DFT results

ωB97X-D3(BJ) gives gaseous SbCl2(NHtBu)⁻ (doublet, anion of: (tert-butylamido)dichloroantimony) a Hirshfeld spin population on the tert-butylamino group of 0.14.